* tetragonal BaO2, [001]–[110] shear strain: +1.5%: vdW-DF-cx calculated minimum direct energy gap 2.124 eV
* monoclinic ordered RbIn0.5Al0.5S2 (space group P2/m, monoclinic): LDA (VWN) calculated minimum direct energy gap 1.874 eV